First-principles data

Formula	Space group	System	Theory	Remark	Static k value
Be2Cd2ZnHgS6	Cm	+0.75% shear strain between [100] and [010]	GGA-PBEsol	doubtful	10.8
orthorhombic calcium cadmium zinc sulfide (CaCdZn₂S₄)	Amm2	-	GGA-PBEsol	-	9.0